First-principles data

YPt2Zn [P4/mmm], neutral Pt-on-Zn antisite, 32-atom cell by GGA-PBEsol → mean outward NN displacement Δr around the defect 0.038 angstrom, largest host-atom relaxation distance 0.118 angstrom
ordered In0.75Ga0.25Te0.25Se0.75 [#6], 2D form, 2 monolayers by r2SCAN+rVV10 (remark: doubtful) → EA 3.9 eV